Simulation summary

compound	case	functional	remark	result
methylated amorphous SiO2 (a model of SiOCH), with 2.8 Si-CH3 and 1.4 OH per nm²	reaction O-H* + HfCl4 → O-HfCl3* + HCl at a full inhibitor layer of (dimethylamino)trimethylsilane (bound by SiMe3(NMe2) + H* → SiC3H9* + C2H7N; 0.7 per nm²), 1.45 nm² cell, gas at 10 Pa	transition-state theory on HSE06-D3(BJ)//r²SCAN+rVV10	not checked against measurements; one patch of a glass that a learned potential made; the slab may have a lower form; with estimated vibrations	Arrhenius E_a of the reaction from the adsorbed state at 250 °C 0.64 eV; log10 of the first-order rate constant for reaction of the adsorbed species, in s⁻¹, at 250 °C 6.5; common logarithm of the rate coefficient for the reverse process (per second) at 250 °C 9.1; Arrhenius activation energy for desorption of the gaseous product at 250 °C 0.24 eV; log10(k_des/s⁻¹) of the gaseous product at 250 °C 11.7; log10 of the reaction probability per surface collision at 250 °C -5.0
pristine Cu(111) after an uptake of 1.5 F atoms nm⁻²	recoil ejection of CuF from the surface, kick along the outward normal to the group CuF as a whole with ligands that it shared with its neighbours, which has 9 Cu-Cu and 2 F-Cu bonds to the surface and whose Cu lies 1.40 Å below the highest atom, 0.66 nm² cell at 0 K, one trajectory after a recoil of 5.423 eV	r²SCAN molecular dynamics	may be off, as the trajectory didn't conserve energy well	net spin moment inside the atomic spheres of the CuF at 15.36 fs 0.00 μ_B; net spin moment inside the atomic spheres of the CuF at 30.81 fs 0.00 μ_B; net spin moment inside the atomic spheres of the CuF at 47.17 fs 0.00 μ_B; net spin moment inside the atomic spheres of the CuF at 66.33 fs 0.00 μ_B; net spin moment inside the atomic spheres of the CuF at 89.22 fs 0.00 μ_B; net spin moment inside the atomic spheres of the CuF at 115.37 fs 0.00 μ_B
the aqueous oxidation of the Ge-H bond of GeH2(GeH3)-H (a cluster model of germanium) by peracetic acid	3 further explicit waters, etchant at 1 mol/L, one-step oxidation	ωB97M-V/SMD//B3LYP-D4	this method missed its lab check	ΔE_elec of the reactant complex vs. separated reactants -27.2 kJ mol⁻¹; electronic energy of the post-reactive complex measured from the reactants at infinite separation -401.0 kJ mol⁻¹
δ-ZnCl2(100) surface	top Zn atom (originally bonded to 4 Cl) carrying 1 acac (the surface has 1 Cl fewer), cell area 1.82 nm²	r²SCAN+rVV10	-	Bader partial charge on the zinc atom 1.24 e; Σq_Bader over the ligands -0.63 e; outward atomic displacement of Zn -0.15 angstrom; bond length from the Zn atom to its nearest bonded surface atom 2.25 angstrom; remaining back-bond count of the Zn atom to the surface 3
Nb-substituted SnO2 (P42/mnm, 3.12% of the Sn sublattice, dopant concentration 8.6×10²⁰ cm⁻³)	neutral dopants in a periodic supercell, undoped r2SCAN lattice parameters, without SOC	LAK on r²SCAN geometries	not checked against measurements; dopant states pin the Fermi level, so the carrier count is an estimate	VBM shift upon doping, with host-core alignment 0.002 eV; band-unfolding weight of the VBM state 100 %; fraction of the valence band edge state on niobium 0.0 %; valence band edge spin splitting (minority minus majority) -0.002 eV; energy shift of the bottom of the conduction band on doping, with the cores of the host atoms lined up 0.108 eV; retained spectral weight at the conduction band minimum (CBM) 95 %
hydroxylated monoclinic HfO2(-111), with 2.3 terminal OH and 2.3 bridging OH per nm²	reaction O-H* + Zr(NMe2)4 → O-Zr(NMe2)3* + HNMe2 (first ligand exchange), 1.31 nm² cell	rev-vdW-DF2//r²SCAN+rVV10	r2SCAN+rVV10 missed its lab check on barriers	activation energy from the adsorbed state 0.03 eV; transition-state energy relative to the separated reactants -2.48 eV; barrier for the back reaction of the adsorbed products 0.36 eV
O-site Cl dopant in amorphous InGaZnO (In/Ga/Zn = 1/1/4)	charge +1, as a chloride ion, with Cl bonded to Zn at 2.33 Å, Ga at 2.35 Å, Ga at 2.36 Å	r2SCAN	a learned potential made the glass	harmonic wavenumber of the highest localised defect vibration (host immobilised) 286 cm-1; Bader charge on that Cl atom -0.65 e
the gas-phase reaction [La(NMe2)3]2 → 2 La(NMe2)3	-	r²SCAN-D4//PBE0-D3(BJ)	not checked against measurements	dissociation enthalpy at 298 K 195.0 kJ mol⁻¹
Si–N bond scission in aqueous Si(OH)3-N(CH3)2, a molecular model of SiCN, by H2O with the aid of H3PO4	extra explicit waters: 3, etchant: 1 M, mechanism: associative	ωB97M-V/SMD//B3LYP-D4	this method missed its lab check; ωB97M-V's Si-N barriers are far below those from measured etch rates	Gibbs free energy barrier at 25 °C (largest rise from the reactants or any preceding minimum, including off-path minima) 32.6 kJ mol⁻¹; log10 of the per-bond transition state theory rate in s⁻¹ at 25 °C in 1 M etchant 7.1
EI fragmentation CHF2CF2CHF2 + e⁻ → [CHF2]⁺ + CHF2CF2 + 2e⁻ (gas phase)	parent molecule: 1,1,2,2,3,3-hexafluoropropane	ωB97M-V//ωB97X-D3(BJ)	-	thermochemical threshold at 0 K 12.58 eV
rutile TiO2 with 1 Be_Ti and 2 H_i per 8-f.u. cell	minimum-energy configuration among those examined, no residual stress, sp. gr. P1, rutile parent-cell axes (a ≤ b)	PBEsol on r²SCAN+rVV10 geometries	not checked against measurements; the rutile cell is partly reconstructed	mean O Born charge Z* parallel to a -2.68 e; mean oxygen dynamical effective charge along the b axis -2.69 e; Born effective charge along c averaged over all O ions -3.01 e; mean H Born charge Z* parallel to a 0.68 e; mean hydrogen dynamical effective charge along the b axis 0.68 e; Born effective charge along c averaged over all H ions 0.58 e
tetragonal (P42/nmc) ZrO2 with uncompensated vacancies on 1.56% of the O sites	clamped to the polar phase's (001) plane at -2% biaxial strain, in its own lowest orientation, Zr32O63 cell	PBEsol	not checked against measurements	mean optical dielectric constant 5.86
the reaction SiI* + H* → HI* + Si* on Si-terminated TaSi2(10-12)	-	harmonic transition-state theory on rev-vdW-DF2	this method missed its lab check on barriers; the saddle is mainly another motion than the bond's breaking	log₁₀(k_1/s⁻¹), forward step, per site with θ = 1 for each adsorbed reactant, T = 200 °C -4.8; log₁₀(k_1/s⁻¹), forward step, per site with θ = 1 for each adsorbed reactant, T = 300 °C -1.4; log₁₀(k_1/s⁻¹), forward step, per site with θ = 1 for each adsorbed reactant, T = 400 °C 0.9; common logarithm of the rate constant of the back reaction in s⁻¹ per site, at 300 °C and unit coverages 9.5
thermal ALD of Ru on Ru(0001) from Ru(chd)(CO)3, then NH3, then H2	doses: 10 Pa for 2 s then 100 Pa for 10 s then 100 Pa for 10 s, with 5 s purges, chd: 1,3-cyclohexadiene	a mean-field microkinetic model on RPBE//rev-vdW-DF2 (worse than guessing on published processes)	this model missed its lab check; the model has no sink for the precursor's carbon, so any that stays limits growth; unlimited, CVD-like growth from an endless supply of gas, with solid C favoured	net growth per cycle (GPC) of Ru at 300 °C 2900 atoms/nm²; net growth per cycle (GPC) of Ru at 400 °C 5600 atoms/nm²
the gas-phase oxidative addition WCp2 + SiH4 → WH(SiH3)Cp2	-	PBE0-D3(BJ)//ωB97X-D3(BJ)	the same calculation in ωB97M-V missed its lab check on transition metals' reaction enthalpies; strong spin-orbit coupling is left out	ΔH of reaction at 298 K -194.8 kJ mol⁻¹
gas-phase reaction NbCl5(thf) → NbCl5 + THF	thf: tetrahydrofuran	r²SCAN-D4//PBE0-D3(BJ)	not checked against measurements	BDE at 298 K 88.6 kJ mol⁻¹